DFT results

HSE06-D3(BJ)//r2SCAN+rVV10 gives tetrakis(dimethylamido)hafnium adsorbed on a full inhibitor layer of bis(dimethylamino)dimethylsilane (bound by SiMe2(NMe2)2 + H* → SiC4H12N* + C2H7N; 2.1 per nm²) on a-SiO<sub>2</sub> with a surface OH coverage of 4.1 per nm² (1.45 nm² supercell) (remark: not checked against measurements; one patch of a glass that a learned potential made; the slab has a lower form) a molecular E<sub>ads</sub>, negative for exothermic adsorption of -0.76 eV.